Simulation summary

ωB97M-V//ωB97X-D3(BJ) gives the gas-phase dissociation BMe2(NSi2H6)⁺ → BMe(NSi2H6) + CH3⁺ (remark: not checked against measurements) a dissociation energy at 0 K of 5.22 eV. ωB97M-V//ωB97X-D3(BJ) gives the gas-phase dissociation ZnMe(nPr)⁺ → Zn(nPr)⁺ + CH3 (remark: not checked against measurements) a dissociation energy at 0 K of 1.56 eV.